First-principles data

| compound | system | functional | remark | C-Zn separation at the saddle point (bond formed in the reaction) [Å] | Al-F separation at the saddle point (bond formed in the reaction) [Å] | Al-C separation at the saddle point (bond broken in the reaction) [Å] | F-Zn separation at the saddle point (bond broken in the reaction) [Å] | lower bound for the TS imaginary mode (magnitude) [1/cm] |
|---|---|---|---|---|---|---|---|---|
| fluorine-passivated wurtzite ZnO(10-10) with 11.9 fluorine atoms per nm² | ligand transfer F* + AlF(CH3)2 → CH3* + AlF2(CH3), which hands CH3 to a top Zn atom (originally bonded to 4 F and 1 O), 1.34 nm² cell | r2SCAN+rVV10 | the surface is metastable, as it has a lower form | 2.07 | 1.71 | 2.41 | 2.22 | 181 |